* monoclinic Cs₂ZnSiS₄ [C2, monoclinic]: r2SCAN, static, by perturbation theory d_powder(ω = 0) 1.47 pm/V, maximum static SHG coefficient for parallel polarizations 2.43 pm/V